Q: What does r2SCAN+rVV10//rev-vdW-DF2 give for surface-bound C2H4 on silicon-terminated tetragonal MoSi2(112) (remark: the same calculation in rev-vdW-DF2 missed its lab check on binding energies)?
A: The harmonic Gibbs free energy of adsorption at 10 Pa and 200 °C is -0.24 eV, the harmonic Gibbs free energy of adsorption at 10 Pa and 300 °C is 0.02 eV and the harmonic Gibbs free energy of adsorption at 10 Pa and 400 °C is 0.27 eV.

Q: What does rev-vdW-DF2 give for CH3NC(CH3)NCH2(ads) on Ir(111) (remark: this method missed its lab check on binding energies)?
A: The harmonic Gibbs free energy of adsorption at 10 Pa and 200 °C is -1.77 eV, the harmonic Gibbs free energy of adsorption at 10 Pa and 300 °C is -1.46 eV and the harmonic Gibbs free energy of adsorption at 10 Pa and 400 °C is -1.16 eV.

Task: estimate the r2SCAN+rVV10//rev-vdW-DF2 result for SiCl3CH2CHCH2 adsorbed on Si-terminated PtSi(011) (axes b < a < c) (remark: the same calculation in rev-vdW-DF2 missed its lab check on binding energies).
Answer: harmonic Gibbs free energy of adsorption at 10 Pa and 200 °C -0.59 eV, harmonic Gibbs free energy of adsorption at 10 Pa and 300 °C -0.28 eV and harmonic Gibbs free energy of adsorption at 10 Pa and 400 °C 0.03 eV

Task: estimate the r2SCAN+rVV10//rev-vdW-DF2 result for MoO2(ads) on Mo(321) (remark: the same calculation in rev-vdW-DF2 missed its lab check on binding energies).
Answer: harmonic Gibbs free energy of adsorption at 10 Pa and 200 °C -6.56 eV, harmonic Gibbs free energy of adsorption at 10 Pa and 300 °C -6.27 eV and harmonic Gibbs free energy of adsorption at 10 Pa and 400 °C -5.97 eV

Q: What does rev-vdW-DF2 give for NiI2 on Ni-terminated delta-Ni2Si(100) (axes b < a < c) (remark: this method missed its lab check on binding energies; some starts fell apart, so it may be short-lived)?
A: The harmonic Gibbs free energy of adsorption at 10 Pa and 200 °C is -3.34 eV, the harmonic Gibbs free energy of adsorption at 10 Pa and 300 °C is -3.07 eV and the harmonic Gibbs free energy of adsorption at 10 Pa and 400 °C is -2.79 eV.

Q: What does rev-vdW-DF2 give for surface-bound AlClF2 on aluminum-terminated RuAl(100) (remark: this method missed its lab check on binding energies)?
A: The harmonic Gibbs free energy of adsorption at 10 Pa and 200 °C is -1.42 eV, the harmonic Gibbs free energy of adsorption at 10 Pa and 300 °C is -1.15 eV and the harmonic Gibbs free energy of adsorption at 10 Pa and 400 °C is -0.88 eV.

Q: What does r2SCAN+rVV10//rev-vdW-DF2 give for N2H4(ads) on W(110) (remark: the same calculation in rev-vdW-DF2 missed its lab check on binding energies)?
A: The harmonic Gibbs free energy of adsorption at 10 Pa and 200 °C is -0.73 eV, the harmonic Gibbs free energy of adsorption at 10 Pa and 300 °C is -0.47 eV and the harmonic Gibbs free energy of adsorption at 10 Pa and 400 °C is -0.22 eV.

Q: What does rev-vdW-DF2 give for Al(CH2CHCH2)(C2H5)2 adsorbed on the Al/Rh termination of RhAl(110) (remark: this method missed its lab check on binding energies)?
A: The harmonic Gibbs free energy of adsorption at 10 Pa and 200 °C is -0.83 eV, the harmonic Gibbs free energy of adsorption at 10 Pa and 300 °C is -0.51 eV and the harmonic Gibbs free energy of adsorption at 10 Pa and 400 °C is -0.19 eV.

Q: What does optB88-vdW//rev-vdW-DF2 give for HN(CH3)2(ads) on Co(0001) (remark: the same calculation in rev-vdW-DF2 missed its lab check on binding energies)?
A: The harmonic Gibbs free energy of adsorption at 10 Pa and 200 °C is 0.14 eV, the harmonic Gibbs free energy of adsorption at 10 Pa and 300 °C is 0.40 eV and the harmonic Gibbs free energy of adsorption at 10 Pa and 400 °C is 0.65 eV.

Task: estimate the r2SCAN+rVV10//rev-vdW-DF2 result for AlH2(hexafluoroacetylacetonate) adsorbed on Rh(111) (hfac: hexafluoroacetylacetonate) (remark: the same calculation in rev-vdW-DF2 missed its lab check on binding energies; some starts fell apart, so it may be short-lived; the slab's lower magnetic state isn't used).
Answer: harmonic Gibbs free energy of adsorption at 10 Pa and 200 °C -2.44 eV, harmonic Gibbs free energy of adsorption at 10 Pa and 300 °C -2.12 eV and harmonic Gibbs free energy of adsorption at 10 Pa and 400 °C -1.81 eV

Task: estimate the RPBE//rev-vdW-DF2 result for Al(EtCp)Cl2 adsorbed on Al/Ir-terminated IrAl(110) (remark: the same calculation in rev-vdW-DF2 missed its lab check on binding energies).
Answer: harmonic Gibbs free energy of adsorption at 10 Pa and 200 °C 0.40 eV, harmonic Gibbs free energy of adsorption at 10 Pa and 300 °C 0.71 eV and harmonic Gibbs free energy of adsorption at 10 Pa and 400 °C 1.02 eV

Q: What does optB88-vdW//rev-vdW-DF2 give for AlH2I adsorbed on Al-terminated Al3Ta(110) (remark: the same calculation in rev-vdW-DF2 missed its lab check on binding energies)?
A: The harmonic Gibbs free energy of adsorption at 10 Pa and 200 °C is -0.86 eV, the harmonic Gibbs free energy of adsorption at 10 Pa and 300 °C is -0.58 eV and the harmonic Gibbs free energy of adsorption at 10 Pa and 400 °C is -0.31 eV.

Task: estimate the rev-vdW-DF2 result for cyclo[C(CHCH3)CHCHCHCH] adsorbed on Ni/Si-terminated NiSi(111) (remark: this method missed its lab check on binding energies).
Answer: harmonic Gibbs free energy of adsorption at 10 Pa and 200 °C -0.91 eV, harmonic Gibbs free energy of adsorption at 10 Pa and 300 °C -0.61 eV and harmonic Gibbs free energy of adsorption at 10 Pa and 400 °C -0.32 eV

Task: estimate the r2SCAN+rVV10//rev-vdW-DF2 result for HfBr4 adsorbed on Si-terminated HfSi(210) (axes b < c < a) (remark: the same calculation in rev-vdW-DF2 missed its lab check on binding energies).
Answer: harmonic Gibbs free energy of adsorption at 10 Pa and 200 °C -1.55 eV, harmonic Gibbs free energy of adsorption at 10 Pa and 300 °C -1.27 eV and harmonic Gibbs free energy of adsorption at 10 Pa and 400 °C -0.99 eV

Task: estimate the RPBE//rev-vdW-DF2 result for CH2CHCCH adsorbed on the Co/Si termination of CoSi2(110) (remark: the same calculation in rev-vdW-DF2 missed its lab check on binding energies).
Answer: harmonic Gibbs free energy of adsorption at 10 Pa and 200 °C -0.24 eV, harmonic Gibbs free energy of adsorption at 10 Pa and 300 °C 0.07 eV and harmonic Gibbs free energy of adsorption at 10 Pa and 400 °C 0.37 eV

Task: estimate the r2SCAN+rVV10//rev-vdW-DF2 result for CH3NH2 adsorbed on N-terminated ε-TaN(10-11) (remark: the same calculation in rev-vdW-DF2 missed its lab check on binding energies).
Answer: harmonic Gibbs free energy of adsorption at 10 Pa and 200 °C -0.79 eV, harmonic Gibbs free energy of adsorption at 10 Pa and 300 °C -0.55 eV and harmonic Gibbs free energy of adsorption at 10 Pa and 400 °C -0.31 eV

Q: What does rev-vdW-DF2 give for SiF2 adsorbed on Si-terminated Mo3Si(110) (remark: this method missed its lab check on binding energies)?
A: The harmonic Gibbs free energy of adsorption at 10 Pa and 200 °C is -0.67 eV, the harmonic Gibbs free energy of adsorption at 10 Pa and 300 °C is -0.42 eV and the harmonic Gibbs free energy of adsorption at 10 Pa and 400 °C is -0.17 eV.

Q: What does r2SCAN+rVV10//rev-vdW-DF2 give for Al(N(CH3)2)2Br adsorbed on Al/Sc-terminated Al3Sc(111) (remark: the same calculation in rev-vdW-DF2 missed its lab check on binding energies)?
A: The harmonic Gibbs free energy of adsorption at 10 Pa and 200 °C is -0.69 eV, the harmonic Gibbs free energy of adsorption at 10 Pa and 300 °C is -0.37 eV and the harmonic Gibbs free energy of adsorption at 10 Pa and 400 °C is -0.06 eV.

Q: What does optB88-vdW//rev-vdW-DF2 give for cyclo[CH2CH2CH2CHCH]/TiSi(210) (Si termination, b < c < a) (remark: the same calculation in rev-vdW-DF2 missed its lab check on binding energies)?
A: The harmonic Gibbs free energy of adsorption at 10 Pa and 200 °C is 0.36 eV, the harmonic Gibbs free energy of adsorption at 10 Pa and 300 °C is 0.62 eV and the harmonic Gibbs free energy of adsorption at 10 Pa and 400 °C is 0.87 eV.

Q: What does rev-vdW-DF2 give for atomic Cl adsorbed on Si-terminated NbSi2(10-12) (remark: this method missed its lab check on binding energies)?
A: The harmonic Gibbs free energy of adsorption at 10 Pa and 200 °C is -2.71 eV, the harmonic Gibbs free energy of adsorption at 10 Pa and 300 °C is -2.50 eV and the harmonic Gibbs free energy of adsorption at 10 Pa and 400 °C is -2.30 eV.

Q: What does r2SCAN+rVV10//rev-vdW-DF2 give for surface-bound Ta(CH3)3Cl2 on silicon-terminated TaSi2(10-12) (remark: the same calculation in rev-vdW-DF2 missed its lab check on binding energies)?
A: The harmonic Gibbs free energy of adsorption at 10 Pa and 200 °C is 0.50 eV, the harmonic Gibbs free energy of adsorption at 10 Pa and 300 °C is 0.86 eV and the harmonic Gibbs free energy of adsorption at 10 Pa and 400 °C is 1.21 eV.

Q: What does rev-vdW-DF2 give for Cu(P(CH3)3)Cp adsorbed on Al-terminated θ-CuAl2(001) (remark: this method missed its lab check on binding energies)?
A: The harmonic Gibbs free energy of adsorption at 10 Pa and 200 °C is -0.38 eV, the harmonic Gibbs free energy of adsorption at 10 Pa and 300 °C is -0.09 eV and the harmonic Gibbs free energy of adsorption at 10 Pa and 400 °C is 0.18 eV.

Task: estimate the RPBE//rev-vdW-DF2 result for the SiH2I2 adsorbate on a Si/Ti-terminated (131) slab of C54-type TiSi2 (bulk axes a < b < c) (remark: the same calculation in rev-vdW-DF2 missed its lab check on binding energies; an adsorbate has partly split; some starts fell apart, so it may be short-lived).
Answer: harmonic Gibbs free energy of adsorption at 10 Pa and 200 °C 0.33 eV, harmonic Gibbs free energy of adsorption at 10 Pa and 300 °C 0.59 eV and harmonic Gibbs free energy of adsorption at 10 Pa and 400 °C 0.85 eV

Q: What does optB88-vdW//rev-vdW-DF2 give for single-atom Br adsorbate on the mixed Hf+N termination of HfN(100) (remark: the same calculation in rev-vdW-DF2 missed its lab check on binding energies; the program warned about an electronic state)?
A: The harmonic Gibbs free energy of adsorption at 10 Pa and 200 °C is -3.38 eV, the harmonic Gibbs free energy of adsorption at 10 Pa and 300 °C is -3.18 eV and the harmonic Gibbs free energy of adsorption at 10 Pa and 400 °C is -2.98 eV.